Task: estimate the r2SCAN with HSE06 band edges result for the Cu$_{\mathrm{Ga}}$ defect in 3C-gallium monophosphide (remark: such peaks were too low in GaN; this method missed its lab check on levels).
Answer: vertical emission energy for radiative electron capture by the -1 state 1.10 eV

Task: estimate the r2SCAN with HSE06 band edges result for the Ru$_{\mathrm{Y}}$ defect in yttrium aluminum garnet (Y$_{3}$Al$_{5}$O$_{12}$) (remark: such peaks were too low in GaN).
Answer: vertical emission energy for radiative electron capture by the +1 state 2.48 eV

Q: What does r2SCAN with HSE06 band edges give for the W$_{\mathrm{i}}$ defect in Al$_{7}$ScN$_{8}$ (Cm) (an ordered alloy) (remark: a lower state may be missing; such peaks were too low in GaN)?
A: The vertical emission energy for radiative hole capture by the +1 state is 2.38 eV.

Q: What does r2SCAN with HSE06 band edges give for the W$_{\mathrm{Hf}}$ defect in HfZrO$_{4}$ (hafnium zirconate) (Cmmm) (remark: such peaks were too low in GaN)?
A: The vertical emission energy for radiative hole capture by the +1 state is 1.93 eV.

Task: estimate the r2SCAN with HSE06 band edges result for interstitial Cr in tetragonal PbTiO3 (P4mm) (remark: a lower state may be missing; such peaks were too low in GaN).
Answer: vertical emission energy for radiative electron capture by the +3 state 1.73 eV

Task: estimate the r2SCAN with HSE06 band edges result for the Fe$_{\mathrm{i}}$ defect in α-gallium sesquioxide (R$\bar{3}$c) (remark: a lower state may be missing; an unsure finite-size correction; such peaks were too low in GaN).
Answer: vertical emission energy for radiative electron capture by the +4 state 2.64 eV

Q: What does r2SCAN with HSE06 band edges + a polaron self-interaction correction give for the B$_{\mathrm{C}}$ defect in Si$_{2}$CN$_{4}$ (silicon carbodiimide nitride) (Aea2) (remark: such peaks were too low in GaN; this method missed its lab check on levels)?
A: The vertical emission energy for radiative electron capture by the 0 state is 2.85 eV.

Q: What does r2SCAN with HSE06 band edges give for the Co$_{\mathrm{Al}}$ defect in cubic aluminium arsenide (remark: such peaks were too low in GaN; this method missed its lab check on levels)?
A: The vertical emission energy for radiative electron capture by the 0 state is 1.29 eV.

Task: estimate the r2SCAN with HSE06 band edges result for interstitial Cu in α-quartz SiO2 (P3221) (remark: a lower state may be missing; such peaks were too low in GaN).
Answer: vertical emission energy for radiative hole capture by the -1 state 4.49 eV

Q: What does r2SCAN with HSE06 band edges give for Ru on Ta's site in Ta3N5 (Cmcm) (on the 8f site with 6 N neighbours at a mean 2.09 Å) (remark: a charge may not be stable; such peaks were too low in GaN)?
A: The vertical emission energy for radiative hole capture by the -1 state is 0.97 eV.

Q: What does r2SCAN with HSE06 band edges give for the P$_{\mathrm{Al}}$ defect in CuAu-I AlGaAs$_{2}$ (an ordered alloy) (remark: such peaks were too low in GaN)?
A: The vertical emission energy for radiative electron capture by the +2 state is 0.87 eV.

Q: What does r2SCAN with HSE06 band edges give for the Se$_{\mathrm{Si}}$ defect in hexagonal moly disilicide (remark: an unsure finite-size correction; a charge may not be stable; such peaks were too low in GaN; this method missed its lab check on levels)?
A: The vertical emission energy for radiative electron capture by the +2 state is 0.21 eV.

Task: estimate the r2SCAN with HSE06 band edges result for the As$_{\mathrm{F}}$ defect in cubic calcium difluoride (remark: such peaks were too low in GaN).
Answer: vertical emission energy for radiative hole capture by the +1 state 2.42 eV

Task: estimate the r2SCAN with HSE06 band edges result for the Ag$_{\mathrm{i}}$ defect in α-trisilicon tetranitride (remark: a lower state may be missing; a charge may not be stable; such peaks were too low in GaN).
Answer: vertical emission energy for radiative hole capture by the 0 state 4.03 eV

Q: What does r2SCAN with HSE06 band edges give for the Cr$_{\mathrm{i}}$ defect in sphalerite zinc monoselenide (remark: a lower state may be missing; such peaks were too low in GaN)?
A: The vertical emission energy for radiative electron capture by the +2 state is 1.24 eV.

Q: What does r2SCAN with HSE06 band edges give for Ba on C's site in 4H-SiC (P63mc) (on the 2b site with 4 Si neighbours at a mean 1.88 Å) (remark: a charge may not be stable; such peaks were too low in GaN)?
A: The vertical emission energy for radiative hole capture by the +1 state is 1.72 eV.

Q: What does r2SCAN+rVV10 with HSE06 band edges give for the Se$_{\mathrm{N}}$ defect in hexagonal boron nitride (remark: such peaks were too low in GaN; this method missed its lab check on levels)?
A: The vertical emission energy for radiative hole capture by the 0 state is 3.16 eV.

Task: estimate the r2SCAN with HSE06 band edges result for the Cl$_{\mathrm{O}}$ defect in HfSiO$_{4}$ (hafnium(IV) silicate) (I4$_{1}$/amd) (remark: such peaks were too low in GaN; this method missed its lab check on levels).
Answer: vertical emission energy for radiative hole capture by the -1 state 3.12 eV

Task: estimate the r2SCAN with HSE06 band edges result for the Mo$_{\mathrm{Al}}$ defect in sapphire (aluminum(III) oxide) (remark: such peaks were too low in GaN).
Answer: vertical emission energy for radiative electron capture by the +1 state 3.45 eV

Q: What does r2SCAN with HSE06 band edges give for Nb on Zr's site in Pb2ZrTiO6 (R3m) (remark: a charge may not be stable; such peaks were too low in GaN; this method missed its lab check on levels)?
A: The vertical emission energy for radiative hole capture by the 0 state is 2.77 eV.

Q: What does r2SCAN with HSE06 band edges give for the Pb$_{\mathrm{La}}$ defect in hexagonal lanthanum sesquioxide (P$\bar{3}$m1) (remark: such peaks were too low in GaN; this method missed its lab check on levels)?
A: The vertical emission energy for radiative electron capture by the +1 state is 1.65 eV.

Q: What does r2SCAN with HSE06 band edges give for Cu on Ge's site in GeSi3 (P-4m2) (an ordered alloy) (remark: such peaks were too low in GaN; this method missed its lab check on levels)?
A: The vertical emission energy for radiative hole capture by the -1 state is 0.35 eV.

Q: What does r2SCAN with HSE06 band edges give for the Na$_{\mathrm{i}}$ defect in cuprite (red copper oxide) (remark: a lower state may be missing; such peaks were too low in GaN)?
A: The vertical emission energy for radiative hole capture by the 0 state is 1.29 eV.

Task: estimate the r2SCAN+rVV10 with HSE06 band edges result for the Sr$_{\mathrm{W}}$ defect in 2H-tungsten(IV) selenide (remark: not converged with the cell's size; such peaks were too low in GaN).
Answer: vertical emission energy for radiative hole capture by the -2 state 1.02 eV

Task: estimate the r2SCAN+rVV10 with HSE06 band edges result for In on Mo's site in 2H-MoSe2 (P63/mmc) (remark: such peaks were too low in GaN; this method missed its lab check on levels).
Answer: vertical emission energy for radiative electron capture by the 0 state 0.82 eV

Task: estimate the r2SCAN with HSE06 band edges result for the K$_{\mathrm{Si}}$ defect in zincblende GeSi (F$\bar{4}$3m) (remark: not converged with the cell's size; such peaks were too low in GaN).
Answer: vertical emission energy for radiative electron capture by the +1 state 0.60 eV

Q: What does r2SCAN+rVV10 with HSE06 band edges give for Sb on In's site in zinc-blende InP (F-43m) (remark: such peaks were too low in GaN)?
A: The vertical emission energy for radiative hole capture by the +1 state is 0.43 eV.

Q: What does r2SCAN with HSE06 band edges + a polaron self-interaction correction give for the Mg$_{\mathrm{Dy}}$ defect in bixbyite dysprosium sesquioxide (on the 8a site with 6 O neighbours at a mean 2.28 Å) (remark: such peaks were too low in GaN; this method missed its lab check on levels)?
A: The vertical emission energy for radiative electron capture by the 0 state is 3.11 eV.

Q: What does r2SCAN with HSE06 band edges give for Pb on Zr's site in monoclinic ZrO2 (P21/c) (remark: such peaks were too low in GaN)?
A: The vertical emission energy for radiative hole capture by the -2 state is 2.13 eV.

Q: What does r2SCAN with HSE06 band edges give for Ni on B's site in cubic BAs (F-43m) (remark: such peaks were too low in GaN; this method missed its lab check on levels)?
A: The vertical emission energy for radiative electron capture by the 0 state is 0.84 eV.

Q: What does r2SCAN with HSE06 band edges give for the Ni$_{\mathrm{i}}$ defect in ferroelectric orthorhombic hafnium(IV) oxide (remark: a lower state may be missing; such peaks were too low in GaN)?
A: The vertical emission energy for radiative electron capture by the +2 state is 1.82 eV.

Task: estimate the r2SCAN with HSE06 band edges result for the Nb$_{\mathrm{Si}}$ defect in Si$_{2}$ON$_{2}$ (disilicon dinitride oxide) (Cmc2$_{1}$) (remark: such peaks were too low in GaN; this method missed its lab check on levels).
Answer: vertical emission energy for radiative hole capture by the 0 state 2.31 eV